Relaxed structures from a DFT study of an O vacancy near the interface of orthorhombic Hf0.5Zr0.5O2(100) on amorphous Al2O3

They can include metastable forms and reference structures, such as a clean host or a free molecule. Learned potentials proposed many of the starting structures, and made any amorphous part.

A periodic cell (Al108Hf50O361Zr50, charge -1, net moment 1 μB), relaxed in HSE06:
569
Lattice="11.3553 11.343 0 -11.2586 11.343 0 0 0 24.4208" pbc="T T T"
O -7.694 8.17 0.116
O 3.625 8.188 0.122
O -3.774 8.663 0.095
O 7.534 8.665 0.099
O -6.837 10.774 0.094
O 4.491 10.782 0.093
O -5.062 12.942 0.1
O 6.253 12.943 0.105
O -4.148 15.311 0.062
O 7.16 15.315 0.082
O 1.423 3.406 0.193
O -2.686 6.098 0.165
O 1.428 14.735 0.174
O -6.56 15.831 0.223
O 4.746 15.834 0.23
O -2.631 17.445 0.173
O -1.228 10.059 0.407
O 10.067 10.068 0.386
O 8.975 13.519 0.446
O -0.192 6.433 0.504
O -9.532 10.961 0.536
O 1.82 10.999 0.509
O -2.299 13.523 0.481
O -0.127 17.801 0.515
Zr 4.131 6.378 1.047
Zr -4.912 11.119 0.953
Zr 6.411 11.12 0.954
Zr -9.344 12.984 1.145
Zr 1.961 12.983 1.139
Zr 4.193 17.724 1.056
Zr -2.43 4.249 1.156
Zr -2.397 15.59 1.154
Zr -0.163 19.662 1.219
Zr -0.193 8.257 1.265
Hf 1.12 16.41 1.423
Hf 1.065 5.032 1.465
Hf -3.751 7.213 1.5
Hf -8.079 9.729 1.46
Hf 3.251 9.741 1.464
Hf -5.736 14.391 1.475
Hf 5.59 14.392 1.468
Hf -3.709 18.553 1.506
Hf -1.396 11.951 1.553
Hf 9.913 11.984 1.571
O -7.475 13.167 1.818
O 3.827 13.178 1.808
O -0.624 3.988 2.035
O 8.156 10.948 1.956
O -3.163 10.958 1.959
O 1.55 8.666 2.086
O -0.614 15.389 2.075
O 1.579 19.924 2.064
O -5.378 6.184 2.235
O 5.923 6.187 2.232
O -1.897 7.958 2.4
O -1.807 19.268 2.421
O 0.429 1.169 2.513
O 2.793 5.603 2.526
O -6.232 10.22 2.462
O 5.085 10.223 2.47
O 0.459 12.49 2.487
O 2.842 16.989 2.522
O -3.961 14.758 2.565
O 7.35 14.773 2.569
O -7.46 8.004 2.738
O 3.851 7.997 2.737
O -5.206 12.562 2.71
O 6.106 12.568 2.709
O -2.923 5.673 2.79
O 1.67 14.749 2.793
O -2.901 17.012 2.798
O -0.77 10.315 2.897
O -0.701 21.651 2.865
O 0.332 6.587 3.022
O -4.226 8.551 3.099
O 7.1 8.552 3.098
O -8.666 10.934 3.12
O 2.652 10.979 3.115
O 0.425 17.741 3.105
O -1.868 13.127 3.204
O 9.418 13.13 3.176
O -6.398 15.304 3.209
O 4.927 15.303 3.218
Zr -2.529 9.654 3.699
Zr 8.797 9.663 3.699
Zr -6.925 11.984 3.721
Zr 4.4 11.99 3.729
Zr -0.042 2.95 3.75
Zr 2.102 7.455 3.787
Zr -0.116 14.237 3.777
Zr 2.149 18.775 3.788
Zr -4.71 5.136 3.859
Zr -4.697 16.467 3.856
Hf 2.979 4.093 4.056
Hf -1.417 6.37 4.089
Hf -5.99 8.654 4.086
Hf 5.329 8.655 4.087
Hf -10.512 10.925 4.107
Hf 0.806 10.907 4.1
Hf -3.704 13.19 4.075
Hf 7.627 13.195 4.073
Hf 3.122 15.434 4.115
Hf -1.383 17.713 4.075
O -3.575 11.125 4.635
O 7.73 11.119 4.626
O -8.1 13.354 4.6
O 3.244 13.378 4.636
O 0.996 20.211 4.646
O -1.29 4.376 4.684
O -5.86 6.62 4.705
O 5.464 6.629 4.707
O 0.979 8.89 4.672
O -1.241 15.685 4.669
O 2.399 5.849 5.114
O -2.081 8.112 5.087
O -6.612 10.394 5.122
O 4.698 10.397 5.116
O 0.205 12.634 5.124
O 2.465 17.175 5.125
O -2.04 19.449 5.085
O 0.16 1.288 5.16
O -4.317 14.881 5.183
O 6.992 14.889 5.184
O 1.357 3.535 5.422
O -3.221 5.849 5.376
O -7.749 8.126 5.387
O 3.567 8.13 5.386
O 10.377 10.374 5.438
O -5.452 12.647 5.376
O 5.86 12.645 5.381
O 1.369 14.896 5.415
O -3.157 17.174 5.383
O -0.911 10.378 5.461
O -0.154 6.598 5.799
O -4.672 8.869 5.798
O 6.634 8.869 5.798
O -9.206 11.085 5.835
O 2.11 11.11 5.834
O -2.407 13.381 5.824
O 8.887 13.376 5.83
O -6.922 15.651 5.831
O 4.401 15.65 5.845
O -0.125 17.924 5.81
Zr -2.541 4.091 6.388
Zr 4.226 6.352 6.39
Zr -0.292 8.644 6.408
Zr -4.796 10.908 6.387
Zr 6.52 10.907 6.385
Zr -9.301 13.121 6.405
Zr 2.008 13.136 6.406
Zr -2.512 15.431 6.41
Zr 4.281 17.709 6.405
Zr -0.246 19.98 6.395
Hf 0.969 5.148 6.709
Hf -3.541 7.432 6.712
Hf -8.043 9.697 6.744
Hf 3.265 9.703 6.74
Hf -1.277 11.965 6.726
Hf 10.046 11.974 6.714
Hf -5.775 14.233 6.732
Hf 5.555 14.225 6.743
Hf 1.012 16.493 6.723
Hf -3.495 18.768 6.707
O -0.716 3.994 7.309
O -5.226 6.28 7.262
O 6.076 6.272 7.257
O 1.536 8.617 7.315
O -2.993 10.838 7.321
O 8.32 10.836 7.314
O -7.469 13.066 7.303
O 3.834 13.081 7.314
O -0.679 15.343 7.31
O 1.584 19.937 7.303
O 2.728 5.678 7.702
O 0.507 12.465 7.731
O 2.781 17.017 7.708
O 0.469 1.117 7.751
O -1.778 7.965 7.761
O -6.251 10.21 7.798
O 5.055 10.215 7.794
O -4 14.765 7.754
O 7.318 14.766 7.759
O -1.732 19.303 7.757
O -2.849 5.684 7.984
O -7.406 7.961 8.009
O 3.898 7.965 8.008
O -0.662 10.214 8.048
O -5.113 12.503 8.042
O 6.197 12.505 8.041
O -2.809 17.023 7.989
O -0.605 21.552 8.031
O 1.617 3.399 8.061
O 1.661 14.742 8.06
O 0.387 6.309 8.441
O -4.13 8.528 8.456
O 7.175 8.527 8.451
O -8.608 10.818 8.502
O 2.7 10.828 8.5
O -1.848 13.127 8.484
O 9.468 13.122 8.482
O -6.354 15.337 8.489
O 4.96 15.34 8.491
O 0.436 17.646 8.453
Zr -0.188 2.869 9.048
Zr -4.666 5.163 9.006
Zr 2.129 7.387 9.004
Zr -6.861 11.926 9.045
Zr 4.446 11.931 9.045
Zr -0.144 14.212 9.048
Zr -4.628 16.507 9.007
Zr 2.176 18.729 9.007
Zr -2.456 9.717 9.083
Zr 8.855 9.718 9.069
Hf -1.414 6.396 9.348
Hf -10.475 10.822 9.297
Hf 0.837 10.817 9.298
Hf -1.37 17.739 9.349
Hf 3.105 4.006 9.366
Hf -5.913 8.576 9.406
Hf 5.391 8.579 9.401
Hf -3.648 13.198 9.414
Hf 7.668 13.201 9.411
Hf 3.159 15.35 9.365
O -5.914 6.54 9.835
O 5.388 6.541 9.833
O 0.953 8.816 9.931
O -8.045 13.315 9.949
O 1.001 20.159 9.926
O -1.215 4.376 10.004
O -3.577 11.178 9.985
O 7.731 11.176 9.977
O 3.264 13.318 9.952
O -1.172 15.717 10.003
O 2.464 5.738 10.238
O 2.514 17.079 10.239
O 0.206 1.196 10.311
O 0.261 12.539 10.298
O -4.215 14.939 10.338
O 7.094 14.939 10.341
O -1.994 8.121 10.417
O -1.948 19.464 10.412
O -3.226 5.889 10.546
O -6.55 10.336 10.513
O 4.756 10.338 10.51
O -3.182 17.232 10.545
O -0.986 10.437 10.639
O 10.322 10.435 10.629
O 1.322 3.483 10.725
O -7.767 8.063 10.669
O 3.538 8.065 10.669
O -5.508 12.695 10.723
O 5.803 12.696 10.718
O 1.367 14.827 10.723
O -4.512 8.902 11.01
O 6.79 8.901 11.007
O -0.171 6.62 11.177
O -9.18 10.929 11.198
O 2.125 10.931 11.198
O -2.355 13.373 11.165
O 8.953 13.374 11.163
O -6.885 15.584 11.237
O 4.423 15.583 11.234
O -0.125 17.963 11.176
Zr -9.375 12.904 11.531
Zr 1.93 12.906 11.529
Zr 4.108 6.282 11.638
Zr -2.628 15.505 11.65
Zr 4.159 17.623 11.638
Zr -0.19 20.102 11.645
Zr -2.674 4.163 11.651
Zr -0.237 8.76 11.65
Zr -4.783 10.863 11.702
Zr 6.528 10.863 11.694
Hf 0.803 5.059 11.888
Hf 0.852 16.403 11.886
Hf -3.424 7.419 11.963
Hf -3.379 18.763 11.958
Hf -7.909 9.541 12.119
Hf 3.399 9.543 12.118
Hf -1.244 11.959 12.174
Hf 10.07 11.962 12.169
Hf -5.935 14.074 12.229
Hf 5.377 14.073 12.225
O -5.397 6.845 12.344
O 5.907 6.846 12.342
O -0.85 4.13 12.66
O 2.354 5.937 12.729
O -2.861 10.689 12.715
O 8.449 10.687 12.707
O -0.802 15.476 12.657
O 2.404 17.277 12.729
O 1.51 8.543 12.795
O -7.846 13.324 12.775
O 3.462 13.327 12.77
O 1.559 19.884 12.792
O 0.396 1.649 12.931
O 0.438 12.993 12.926
O -4.158 14.725 12.962
O 7.153 14.724 12.963
O -2.988 5.709 13.1
O -1.624 8.089 13.129
O -0.183 10.358 13.115
O -2.942 17.052 13.096
O -1.577 19.431 13.122
O -0.133 21.701 13.108
O -6.098 9.793 13.189
O 5.211 9.791 13.189
O -5.154 12.252 13.215
O 6.151 12.251 13.209
O -7.485 7.706 13.437
O 3.82 7.709 13.436
O -3.912 8.261 13.829
O 7.395 8.256 13.829
O -1.869 1.975 13.901
Al -0.333 2.986 13.947
O 1.368 3.883 13.913
Al -5.672 7.805 13.893
Al 5.633 7.809 13.891
O -8.431 10.439 13.907
O 2.876 10.442 13.906
O -1.826 13.322 13.905
Al -0.289 14.332 13.944
O 1.416 15.223 13.913
Al 2.162 18.509 14.049
Al 2.113 7.167 14.051
Al -2.627 9.511 14.08
Al 8.68 9.509 14.073
O 4.458 15.146 14.147
Al 2.883 2.905 14.201
Al 1.205 9.916 14.197
Al 2.935 14.25 14.196
O -6.852 15.142 14.152
Al 1.252 21.258 14.195
Al -3.338 14.07 14.358
Al 7.978 14.07 14.357
O 0.312 6.379 14.476
O 0.361 17.721 14.47
Al -3.617 5.736 14.75
Al -1.129 7.361 14.741
Al -3.575 17.086 14.744
Al -1.081 18.701 14.733
O -5.37 6.079 14.797
O 5.931 6.082 14.794
Al -4.856 11.666 14.842
Al 6.452 11.665 14.836
Al -7.089 9.942 15.013
Al 4.219 9.945 15.012
Al 4.473 5.18 15.207
Al 4.524 16.522 15.207
O 1.589 8.429 15.295
O -3.524 10.546 15.269
O 7.781 10.542 15.26
O 1.637 19.77 15.292
O -3.194 4.135 15.415
Al 0.967 4.97 15.408
O 2.758 5.823 15.355
O -1.267 9.057 15.402
O -3.16 15.483 15.411
Al 1.015 16.313 15.404
O 2.806 17.163 15.356
O -1.218 20.396 15.393
O -6.027 8.522 15.496
O 5.278 8.524 15.496
O -4.248 13.146 15.492
O 7.066 13.142 15.484
O -0.494 3.867 15.595
O -10.529 10.972 15.639
O 0.78 10.975 15.642
O -8.938 13.449 15.56
O 2.384 13.447 15.556
O -0.451 15.217 15.588
O -2.387 6.608 15.733
O -2.337 17.946 15.731
O -6.239 11.316 15.81
O 5.069 11.319 15.807
O -8.06 9.927 16.534
O 3.247 9.932 16.534
Al -9.617 12.246 16.52
Al 1.706 12.244 16.515
Al -0.286 9.962 16.591
Al -0.241 21.302 16.586
Al -1.927 3.97 16.669
Al -1.887 15.33 16.656
O 4.442 4.901 16.96
Al -5.182 8.146 17.005
Al 6.12 8.147 17.006
Al 2.214 8.64 16.956
Al -3.091 10.3 16.963
Al 8.211 10.297 16.955
O 4.491 16.246 16.96
Al 2.259 19.98 16.953
O 1.168 5.238 17.228
Al -3.924 13.33 17.187
Al 7.384 13.327 17.181
O 1.213 16.576 17.226
O -2.223 2.313 17.299
O -3.447 8.627 17.334
O 7.856 8.625 17.329
O -2.173 13.668 17.278
O -4.655 6.458 17.437
O -1.488 10.899 17.444
O 9.812 10.888 17.435
O -4.609 17.802 17.433
Al 2.921 5.666 17.492
Al -6.968 11 17.497
Al 4.345 11.001 17.497
Al 2.966 17.005 17.488
Al -2.746 6.877 17.677
O 7.344 11.633 17.743
Al -2.702 18.221 17.674
O 0.454 1.364 17.77
O 3.093 7.385 17.78
O 0.72 9.17 17.816
O -3.947 11.639 17.759
O 0.518 12.721 17.759
O 3.134 18.723 17.781
O 0.764 20.507 17.811
O -5.958 9.416 17.935
O 5.35 9.421 17.937
O -8.476 11.976 17.854
O 2.837 11.975 17.858
O -4.807 14.574 17.871
O 6.499 14.574 17.855
Al -5.32 16.203 17.913
Al 5.987 16.201 17.916
O -2.3 5.078 17.989
O -2.265 16.421 17.987
Al -1.148 12.539 18.21
O -0.976 7.158 18.264
Al 10.143 12.513 18.25
O -0.932 18.494 18.264
Al 0.212 5.858 18.599
Al 0.257 17.193 18.599
O -6.198 11.653 18.998
O 5.107 11.655 19.003
Al -9.62 12.425 19.18
Al 1.687 12.419 19.18
O 3.106 5.346 19.311
Al 0.044 8.341 19.316
O 3.149 16.682 19.308
Al 0.089 19.678 19.309
O 1.215 7.004 19.488
Al -4.373 11.449 19.47
Al 6.934 11.458 19.457
O 1.257 18.338 19.491
Al -6.31 9.208 19.619
Al 5.002 9.218 19.624
O -3.321 6.802 19.726
O -5.398 16.278 19.679
O 5.908 16.27 19.683
O -3.276 18.145 19.726
O -1.106 2.124 19.789
O 1.677 2.841 19.753
O -0.45 4.738 19.784
Al 3.054 7.245 19.776
O -8.086 9.193 19.846
O -1.076 13.444 19.774
O 1.717 14.177 19.756
O -0.411 16.067 19.776
Al 3.099 18.582 19.77
O -6.315 7.469 19.872
O 4.995 7.479 19.873
O 3.224 9.2 19.852
Al -2.261 5.14 19.964
O -10.78 11.182 19.99
O 0.523 11.18 19.991
O -2.501 11.506 20.044
O 8.842 11.53 19.976
Al -2.22 16.478 19.962
O -1.475 8.902 20.147
O -1.43 20.245 20.145
O -3.19 3.706 20.314
Al 3.049 3.883 20.259
Al -4.996 6.451 20.348
Al 6.309 6.456 20.35
O -6.814 14.178 20.346
O -3.142 15.039 20.318
Al 3.091 15.22 20.257
Al 0.089 3.206 20.426
O -4.906 10.021 20.361
O 6.413 10.033 20.362
Al -6.818 12.42 20.447
O -4.46 12.977 20.36
O 6.861 12.977 20.357
O 4.493 14.178 20.36
Al 0.12 14.531 20.415
O -8.497 11.878 20.506
O 2.805 11.88 20.51
Al 4.482 12.421 20.451
Al -4.988 14.723 20.494
Al 6.325 14.722 20.513
Al -2.672 13.31 20.643
Al 8.647 13.328 20.632
Al -1.067 10.589 20.679
Al 10.247 10.591 20.668
Al -9.252 10.234 20.752
Al 2.052 10.235 20.759
O 0.824 8.936 20.986
O 0.869 20.28 20.973
Al -2.396 7.696 21.159
Al -2.353 19.038 21.155
O -1.985 5.989 21.573
O -1.939 17.331 21.57
O 3.035 7.174 21.813
O 3.08 18.512 21.811
O 2.51 4.3 21.948
O 2.543 15.637 21.943
O -3.571 8.712 22.035
O 7.736 8.712 22.036
O -6.261 11.636 21.966
O 5.037 11.639 21.968
O 0.224 2.766 22.136
O -4.887 6.25 22.085
Al -4.987 10.29 22.116
Al 6.31 10.302 22.117
O 0.249 14.095 22.126
O -4.839 17.598 22.085
O -5.022 14.864 22.3
O 6.311 14.856 22.317
O 0.467 6.355 22.446
Al 0.268 8.112 22.427
O -8.524 10.09 22.419
O 2.78 10.095 22.427
O -1.017 10.555 22.431
O 10.282 10.57 22.418
O -2.529 13.403 22.409
O 8.795 13.397 22.391
O 0.51 17.697 22.448
Al 0.311 19.455 22.41
O -6.014 8.886 22.559
O 5.293 8.891 22.555
Al 2.126 5.907 22.665
Al 2.169 17.246 22.655
Al -7.715 8.549 22.81
Al 3.591 8.553 22.814
Al 1.797 2.987 22.938
O -1.448 7.983 22.894
Al 1.823 14.322 22.925
O -1.4 19.327 22.895
Al -4.716 7.776 23.114
Al 6.589 7.78 23.116
Al -7.623 11.48 23.105
Al 3.679 11.484 23.116
Al -1.244 5.992 23.303
Al -1.203 17.338 23.302
Al -1.124 2.464 23.415
Al -2.464 9.572 23.427
Al 8.836 9.58 23.416
O -3.89 10.86 23.407
O 7.416 10.864 23.401
O -8.533 12.937 23.386
O 2.773 12.949 23.391
Al -3.96 13.84 23.42
Al -1.084 13.805 23.43
Al 7.393 13.834 23.45
Al -5.205 16.325 23.418
Al 6.112 16.321 23.423
O -1.285 4.213 23.776
Al 0.236 10.658 23.849
O -1.227 15.562 23.785
O 0.847 20.278 23.83
Al 0.277 22.022 23.84
O 0.807 8.92 23.859
O -0.135 12.428 24.243
O -0.18 1.105 24.252
O -5.393 6.682 24.335
O 5.914 6.683 24.337
O 2.434 5.847 24.385
O 2.468 17.168 24.379
